Simulation summary

amorphous In-Ga-Zn-O (In:Ga:Zn = 1:3:6), O atom (bonded to 1 In, 1 Ga and 1 Zn; 2.84 Å from the defect) at an O vacancy holding one H (charge -1; as H on metal; the missing O was bonded to 1 Ga and 2 Zn; nearest metals Ga at 1.5 Å, Zn at 1.7 Å, Zn at 1.8 Å, Zn at 2.7 Å and Ga at 3.3 Å) | HSE06 on r²SCAN geometries (remark: such values missed their lab check; a learned potential made the glass; metals trap two of the electrons, and in HSE06 such forms are almost never as stable as charge +1) | C_Q(¹⁷O): 4.80 MHz
sapphire (Al2O3), substitutional yttrium impurity at the aluminum site (Y_{Al}), charge +1, spin 1/2, about C1 symmetry, nucleus: O with 4 Al at 1.87 to 2.01 Å, 2.49 Å from the atom with the most spin | r²SCAN on HSE06 geometries (remark: in a test radical the isotropic part was over 25% off the all-electron value) | isotropic part of the ¹⁷O hyperfine tensor: -15.9 MHz | A_dip(¹⁷O) (A∥ = A_iso + 2A_dip): -18.5 MHz
CCHCHCHCCHCH2CO adsorbed on Rh(211) | r²SCAN+rVV10//rev-vdW-DF2 (remark: the same calculation in rev-vdW-DF2 missed its lab check; the slab's lower magnetic state isn't used) | reaction energy to form it from the gases CH4, H2O and H2: 7.66 eV
fluorinated beta-Ga2O3(010), 11.6 F/nm², reaction Ga(OCH3)2* + F* + Si(CH3)3(OCH3)(g) → Ga(OCH3)3* + SiF(CH3)3(g) at a top Ga atom (originally bonded to 3 F and 2 O), 1.37 nm² cell | ωB97M-V//r²SCAN+rVV10 (remark: not checked against measurements; a state may be metastable; the surface is metastable, as it has a lower form) | reaction energy for uptake of the ligand: -0.46 eV
C2H4 on Ru(10-11) | r²SCAN+rVV10//rev-vdW-DF2 (remark: the same calculation in rev-vdW-DF2 missed its lab check) | adsorption energy, with more negative values meaning stronger binding: -1.90 eV | ΔE_form (ref. CH4(g) and H2(g)): 0.71 eV
a-InZnO (In:Zn = 1:3), O atom (bonded to 4 Zn at 1.95 to 2.10 Å), defect-free, quenched sample 4 | r2SCAN (remark: such values missed their lab check; a learned potential made the glass) | C_Q(¹⁷O): 1.49 MHz | asymmetry ηQ of the quadrupole coupling tensor: 0.82
clean W(110) surface, C atom (bonded to H, 2 C and Ru, and to W of the surface; one of 2 alike) of intact adsorbed Ru(EtCp)2, coverage 0.88 per nm² | PBEsol ΔSCF on r²SCAN+rVV10 geometries (remark: its lab check passed, but had no case like this; partly dissociated, with a bond stretched by over 18%) | binding energy Eb of the carbon 1s level with respect to the Fermi energy after calibration to one experimental line: 284.62 eV
As_Si in tetragonal MoSi2(110) (Mo/Si termination, site depth 2.3 Å) | RPBE on rescaled rev-vdW-DF2 geometries (remark: the same calculation in rev-vdW-DF2 missed its lab check on pure metals) | reaction energy of As-for-Si substitution by AsH3 gas, with 3/2 H2(g) and solid Si as by-products: 0.48 eV | segregation energy E_seg with respect to the same type of site at a depth of 4.5 Å (negative if this site is favoured): -0.03 eV
a-InGaO (In:Ga = 3:1), In atom (with a share of the trapped electrons; neighbours O at 2.12, 2.12, 2.20 and 2.30 Å; nearest metal In at 2.84 Å; 4.92 Å from the defect) at interstitial H (charge -1; as a hydroxyl; nearest metals In at 2.6 Å, In at 2.7 Å, In at 2.8 Å, In at 2.9 Å and In at 3.1 Å) | r²SCAN ΔSCF (remark: not checked against measurements; a learned potential made the glass; it may ionize in a larger cell; metals trap two of the electrons, and in HSE06 such forms are almost never as stable as charge +1; without the cell's charged background, about 0.2 eV higher per unit of positive charge) | core-electron binding energy shift ΔCEBE of In 3d from the In mean in the defect-free film: -0.25 eV
clean Co(0001) surface, surface Co atom (bonded to H and 9 Co; level with the adsorbate-free surface's top heavy atom; one of 2 alike) beside reacted trisilylamine (split into H8NSi3 (on Co) and H (on Co)), coverage 1.19 per nm² | RPBE ΔSCF on r²SCAN+rVV10 geometries (remark: its lab check passed, but had no case like this; its calibration, in a metal, may not carry over; other products may be lower; about the mean of a spin-split line) | binding energy Eb of the cobalt 2p3/2 level with respect to the Fermi energy after calibration to one experimental line: 778.14 eV
O_ad on free-standing monolayer PdS2 (pentagonal) | r²SCAN+rVV10 | most stable charge state for EF at midgap: 0.00 e
gas-phase dissociative ionization e⁻ + AlH3(PMe3) → AlH3 + PMe3⁺ + 2 e⁻ | CCSD(T)//ωB97X-D3(BJ) (remark: not checked against measurements) | Eth (thermochemical, 0 K): 8.94 eV